Simulation summary

crystal  symmetry  system  method  remark  WF [eV]
TiV5W6  Immm  (001) surface, 19.5 Å film  optB88-vdW  -  4.6
MnFeSn4 (1 0 0) surface  #97  slab thickness = 6.5 Å  r²SCAN  -  4.2
LiGaSi  F-43m  (110) surface, 4.1 Å film  LDA  -  3.7
CuZnTe2 (11-20) surface  #156  slab thickness = 4.1 Å  PBEsol  -  5.3
BaMgZn2Ga2 (11-20) surface  #164  slab thickness = 8.8 Å  HSE06  -  3.4
TiPdNiGa (1 1 0) surface  #216  slab thickness = 4.2 Å  r²SCAN  -  4.3
Ti4NbGe3 (1 0 1) surface  #140  slab thickness = 11.3 Å  HSE06  -  3.8
Ta4Ga2C  -  (100) slab, thickness: approx. 7 Å, indexing: ordered cell  r²SCAN  -  4.4
HfVS2Se2  #12  2D form, 1-layer-thick film  r2SCAN+SOC  -  6.0
Y2RhGa3 (10-10) surface  #194  slab thickness = 9.4 Å  PBEsol  -  3.1
Sr2Pt2Al3 (1 0 0) surface  #12  slab thickness = 14.6 Å  r2SCAN+SOC  -  3.0
PtNi2CuAl4 (1 1 0) surface  #99  slab thickness = 8.2 Å  r2SCAN+rVV10  -  4.8
ZnIn2GeN4 (1 0 0) surface  #121  slab thickness = 11.9 Å  PBEsol  -  5.7
TiWSi (0 0 1) surface  #62  slab thickness = 8.0 Å  LDA  -  4.4
Au2Ni3Sn2 (0001) surface  #166  slab thickness = 13.5 Å  r²SCAN  -  4.7
ThAu2In  Fm-3m  (110) surface, 5.0 Å film  HSE06  -  3.7
HfNb5C4 (1 0 0) surface  #12  slab thickness = 6.6 Å  HSEsol  -  4.2
pyrite-type palladium pernitride (1 1 0) surface  -  slab thickness = 5.1 Å  HSE06  doubtful  4.9
PdAuSn6Sb2 (1 0 0) surface  #5  slab thickness = 5.8 Å  MGGAC  doubtful: the cells may differ in a second way, such as a distortion that only some of them made, so their differences needn't come from the stated change  4.2
Cu2GeTe3  -  (010) film, about 13 Å thick, with Se for the outermost Te  vdW-DF-C09  -  4.7
CaZnIn (10-10) surface  #189  slab thickness = 18.8 Å  HSE06  doubtful  3.0
Sc2Au3Ag  -  (110) film, about 12 Å thick, with Li for the outermost Ag  PBEsol  -  4.1
GeSiCSn (0 1 0) surface  #25  slab thickness = 9.4 Å  r²SCAN  -  4.6
Ti4Mo (0 1 0) surface  #11  slab thickness = 6.5 Å  BEEF-vdW  -  4.4
Ti2Pd2In (1 0 0) surface  #127  slab thickness = 14.7 Å  HISS  -  3.8
SrZnSn2 (0 1 0) surface  #11  slab thickness = 9.0 Å  HISS  -  3.9
Ir8Rh (1 0 0) surface  #139  slab thickness = 4.1 Å  r²SCAN  -  4.8
Pd2Au3Sn2 (0 1 0) surface  #12  slab thickness = 5.2 Å  HSE12s  -  4.7
HfPdCu (1 1 0) surface  #107  slab thickness = 9.5 Å  r2SCAN+SOC  -  4.3
Hf2TaSe6  -  neutral vacant Hf site in a sheet, 27-atom supercell  LDA  doubtful  5.9
TaPd6Cu5  -  (010) slab, film thickness ca. 12 Å, Miller indices {110} in the underlying tetragonal lattice, Au substitution at the outermost Cu positions  HSE06  -  4.8
Pd3Sb2  Ibam  (010) surface, 21.7 Å film  HSE06  -  4.6